DFT results

| Formula | Symmetry | Case | Theory | Remark | Result |
|---|---|---|---|---|---|
| tetragonal Mg₂Rh | I4/mmm | (110) surface plane, 8.9 Å film | SevenNet-l3i5 (machine-learned potential) | - | surface energy 0.83 J/m² |
| SrYPd2 | Pm | - | revTPSS | doubtful: it includes the strain energy of another functional's geometry | E_mix (ref. YPd and SrPd, both Cmcm) 63.43 meV per atom |
| Nb₄W₃ | - | (0001)-oriented slab, about 13 Å thick ({111} on the underlying cubic axes), with V for the outermost W | DFT-PBEsol | - | magnetic moment 0.13 μ_B/atom |
| tetragonal NiAl₂O₄ | I4₁/amd | hafnium-on-nickel substitution, 1 in 4 | DFT-PBEsol | - | density of states N(E) averaged over approximately EF ± 0.4 eV 0.285 states/eV per atom; spin polarization around the Fermi energy -99.61 %; net spin magnetic moment per cell 4 μ_B; maximum spin magnetic moment on a single atom 1.218 μ_B |
| tetragonal Ti₂Bi | I4/mmm | (100) surface plane, 8.1 Å film | r²SCAN+SOC | - | density of states N(E) averaged over approximately EF ± 0.2 eV 1.446 states/eV per atom |
| ScMoC2 | - | (11-20) film, about 8 Å thick (on the ordered crystal's own axes), with Hf for the outermost Sc | TM | - | magnetic moment 0.08 μ_B/atom |
| orthorhombic LaFe₂PN | Cmcm | (100) surface plane, 3.7 Å film | PBEsol+DMFT | - | largest screened d-shell local moment in the paramagnetic phase 0.725 μ_B; instantaneous d-shell moment (maximum over sites) 1.933 μ_B; ratio of the quasiparticle effective mass to the band mass 1.749 |
| orthorhombic YCo₂AlC | Cmcm | hafnium-on-yttrium substitution, 1 in 6 | r²SCAN-L | doubtful: it includes the strain energy of another functional's geometry | substitution energy E_sub 0.41 eV |
| zinc-blende GaN | - | tungsten-on-gallium substitution, 1 in 16 | DFT-PBEsol | - | substitution energy E_sub 4.31 eV |
| triclinic LiC₂HO₂ | P1̄ | (010) surface plane, 9.4 Å film | mTASK | - | E_vac − E_VBM 6.49 eV |
| tetragonal HfWO₄ | I4₁md | (110) surface plane, 9.6 Å film | DFT-HSE06 | - | EA 4.37 eV |
| Ba3Ag2Au2In2 | Cm | - | PET-MAD-S 1.6 (machine-learned potential) | - | transverse wave speed cT in a polycrystalline solid 1.424 km/s; Debye temperature derived from elastic moduli 153.4 K |
| TiTeSe2 | Pm | - | SevenNet-l3i5 (machine-learned potential) | doubtful: it includes the strain energy of another functional's geometry | E_f -0.71 eV per atom |
| orthorhombic YWN₃ | Pmc2₁ | (010) surface plane, 11.8 Å film | DFT (LDA) | - | EA 3.99 eV |
| LaRuIn | P-62m | - | PET-OMAD-S (machine-learned potential) | - | volume per atom 22.2 A^3/atom |
| orthorhombic ZrSnS₄ | Pmc2₁ | freestanding sheet, 1 layer | DFT (LDA) | doubtful: it includes the strain energy of another functional's geometry | E_f -0.97 eV per atom |
| trigonal IrSn | P3̄m1 | antimony-on-iridium substitution, 1 in 18 | DFT-PBEsol | doubtful | substitution energy E_sub 1.32 eV |
| tetragonal Mg₂NiIn₈ | P4/mmm | neutral boron in an interstitial position, 33-atom cell, from the pure elements | DFT-r2SCAN | - | formation enthalpy 1.84 eV |
| monoclinic Sn₂SiTe₂SeS | Cm | - | DFT-r2SCAN | doubtful | electron effective mass 0.48 mₑ |
| tetragonal Eu₂Rh₂Al₈Si₃Ge | I4mm | - | DFT-PBEsol | - | E_f -0.62 eV per atom |
| BiTaO4 | P-1 | Ru substituting for Ta (site 1 of 2), 1 in 4 | BLYP | - | calculated HOMO-LUMO gap 0.350 eV |
| hexagonal Ba₄SrGaAl₅ | P6̄m2 | neutral vacant aluminum site (6-fold site), 33-atom cell | DFT-PBEsol | - | density of states N(E) averaged over approximately EF ± 0.4 eV 0.703 states/eV per atom |
| Sc8P3Te3S | R-3m | neutral Te-on-Sc antisite (5-fold site), 30-atom cell | SCAN+rVV10 | - | density of states N(E) averaged over approximately EF ± 0.4 eV 0.418 states/eV per atom |
| trigonal Fr₃TeSe | P3 | neutral antisite selenium on the tellurium sublattice (site 1 of 2), 30-atom cell | DD-r²SCANH | - | calculated largest gap near EF 2.732 eV; calculated HOMO-LUMO gap 2.732 eV |
| rhombohedral CdZn₂S₂Se | R3m | (112̄0) surface plane, 7.9 Å film | DFT-PBEsol | - | EA 3.92 eV |
| cubic Y₃AlN | Pm3̄m | tin-on-aluminum substitution, 1 in 8 | r²SCAN+SOC | - | density of states N(E) averaged over approximately EF ± 0.4 eV 0.412 states/eV per atom |
| tetragonal YTiNbIr₂ | I4̄m2 | - | r²SCAN+SOC | - | density of states N(E) averaged over approximately EF ± 0.2 eV 0.666 states/eV per atom |
| trigonal IrNi₃Cu₂ | P3̄m1 | - | DFT-HSE06 | doubtful | E_f -0.03 eV per atom |
| LaBiO4 | C2/c | - | DFT-PBEsol | - | Debye temperature derived from elastic moduli 354.5 K |
| Sc3NiGa3Ge2 | P-62m | (10-10) surface, 22.9 Å film | HSEsol | - | E_vac − EF 3.57 eV |
| tetragonal Ti₄Co₅Cu | P4/mmm | (101) surface plane, 8.7 Å film | DFT-r2SCAN | doubtful | calculated Eg 0.00 eV |
| Th2S2SeH2 | R-3m | - | HSEsol | doubtful | hole eff. mass (directional harmonic avg.) 1.029 mₑ |